Simulation summary

## Mg3Y4Al (space group P4/mmm)
HISS results
D(E) averaged from about 0.2 eV below to about 0.2 eV above E_F: 0.581 states/eV per atom

## Cs2SrCd2S4 (space group C2/m)
PBEsol results
remark: without LO-TO splitting
ω_max(Γ): 288 cm⁻¹

## zinc-blende boron monophosphide (space group F-43m), -3% (110) biaxial strain
r2SCAN results
lowest ω_opt(Γ) (< 0 if imaginary): 840.8 cm⁻¹
direction-averaged lattice contribution to the thermal conductivity at room temperature: 612.6 W/mK
average lattice thermal conductivity of the isotopically pure crystal at room temperature: 700.2 W/mK
observed: unstrained BP (zincblende, F-43m): thermal conductivity 4.6 W/(cm K), or 460 W/(m K)

## TiNbAl (space group P63/mmc)
r2SCAN results
formation energy per atom: -0.4 eV atom⁻¹

## MgScCo4 (space group F-43m)
PET-OMat-S (machine-learned potential) results
K_0: 120 GPa

## In5Al3As4Sb4 (space group R3m)
HISS+SOC results
computed band gap E_g: 0.1 eV

## InGa5B2P8 (space group R3m), on the lattice of InGa5B2As8
HISS+SOC results
computed direct band gap: 1.040 eV

## Ir6Zn3Al2Ga (space group Immm)
r2SCAN results
average volume per atom: 13 A^3/atom